According to transition-state theory on rev-vdW-DF2//r2SCAN+rVV10, MoCl5 adsorbed on a full inhibitor layer of ethanethiol (bound by EtSH → C2H5S* + ½ H2; 5.0 per nm²), less one molecule per cell, on TiN(100) (clean surface) (1.78 nm² periodic slab model) (remark: not checked against measurements; with estimated vibrations) has an activation energy for molecular desorption from the Arrhenius equation at 400 °C of 2.95 eV, a base-10 logarithm of the rate constant for desorption of the intact molecule in s⁻¹ at 250 °C of -9.2, a base-10 logarithm of the rate constant for desorption of the intact molecule in s⁻¹ at 400 °C of -2.8 and a base-10 logarithm of the rate constant for desorption of the intact molecule in s⁻¹ at 550 °C of 1.2. At the transition-state theory on optB88-vdW//r2SCAN+rVV10 level, the reaction O-H* + HfCl4 → O-HfCl3* + HCl at a full inhibitor layer of aniline (bound by aniline + NH2* → C6H6N* + NH3; 3.8 per nm²), less one molecule per cell, on amino-functionalized HfO2(001) (monoclinic phase, μ-NH2 coverage 3.8/nm², μ-OH coverage 3.8/nm²) (A = 1.06 nm², P = 10 Pa) (remark: not checked against measurements; from a constrained structure, not a true saddle; the products lie above the transition state; the slab has a lower form; with estimated vibrations) shows an activation energy for reaction out of the adsorbed state from the Arrhenius equation at 250 °C of 0.91 eV, a log10 of the first-order rate constant for reaction of the adsorbed species, in s⁻¹, at 250 °C of 4.8 and a decadic logarithm of the reaction probability per incident molecule at 250 °C of 0.0. According to transition-state theory on optB88-vdW//r2SCAN+rVV10, the reaction O-H* + Ru(acac)2(CO)2 → O-Ru(acac)(CO)2* + Hacac (Ru(acac)2(CO)2 = bis(acetylacetonato)dicarbonylruthenium) at a full inhibitor layer of acetic acid (bound by AcOH + OH* → C2H3O2* + H2O; 0.7 per nm²) on methylated amorphous SiO2 with 2.8 Si-CH3/nm² and 1.4 OH/nm² (model of SiOCH) (A = 1.45 nm², P = 10 Pa) (remark: not checked against measurements; from a constrained structure, not a true saddle; one patch of a glass that a learned potential made; the slab may have a lower form; the top may be a constrained point on the way into the layer; with estimated vibrations) has a base-10 logarithm of the reverse rate coefficient in s⁻¹ at 250 °C of 8.2 and a decadic logarithm of the reaction probability per incident molecule at 250 °C of -15.1. At the r2SCAN+rVV10 level, the reaction AlMe2(OiPr) → AlMe(OiPr)* + Me* (AlMe2(OiPr) = isopropoxodimethylaluminium) at a full inhibitor layer of aniline (bound by aniline → C6H6N* + ½ H2; 2.7 per nm²) on clean (110) surface of tungsten (1.48 nm² periodic slab model) (remark: an unconfirmed saddle; the inhibitors move aside, over an unknown barrier) shows a Bader net atomic charge of the reacting W at the saddle point of 0.22 e, a Bader net atomic charge of the reacting Al at the saddle point of 2.19 e and a Bader net atomic charge of the reacting C at the saddle point of -0.65 e. According to transition-state theory on r2SCAN+rVV10, the reaction [C6H5O]* + Hf(NMe2)4 → NMe2* + [C6H5O]Hf(NMe2)3* (Hf(NMe2)4 = tetrakis(dimethylamido)hafnium) at a full inhibitor layer of phenol (bound by phenol → C6H5O* + ½ H2; 2.5 per nm²) on clean (0001) surface of ruthenium (A = 1.57 nm², P = 10 Pa) (remark: not checked against measurements; an unconfirmed saddle; with estimated vibrations) has a log10 of the attempt frequency for reaction from the adsorbed state in s⁻¹ at 250 °C of 8.6 and a log10 of the first-order rate constant for reaction of the adsorbed species, in s⁻¹, at 250 °C of -5.1. According to transition-state theory on HSE06-D3(BJ)//r2SCAN+rVV10, tetrakis(ethylmethylamido)hafnium adsorbed on amorphous Si3N4 with 4.3 F and 4.3 NH per nm² (1.16 nm² cell) (remark: not checked against measurements; crowded by its periodic images; one patch of a glass that a learned potential made; the slab has a lower form) has an activation energy for molecular desorption from the Arrhenius equation at 250 °C of 1.30 eV, a base-10 logarithm of the rate constant for desorption of the intact molecule in s⁻¹ at 150 °C of 6.0, a base-10 logarithm of the rate constant for desorption of the intact molecule in s⁻¹ at 250 °C of 9.0, a base-10 logarithm of the rate constant for desorption of the intact molecule in s⁻¹ at 350 °C of 11.0 and a base-10 logarithm of the rate constant for desorption of the intact molecule in s⁻¹ at 450 °C of 12.4. According to optB88-vdW//r2SCAN+rVV10, the reaction [C4H9S]* + AlEt3 → Et* + [C4H9S]AlEt2 (AlEt3 = triethylaluminium) at a full inhibitor layer of butanethiol (bound by BuSH → C4H9S* + ½ H2; 6.1 per nm²) on clean (111) surface of copper (1.48 nm² periodic slab model) (remark: not checked against measurements; a surface atom is drawn up, over an unknown barrier) has a reaction energy from the separated reactants to the adsorbed products of 0.77 eV and a reaction energy from the separated reactants to the separated products of 1.71 eV.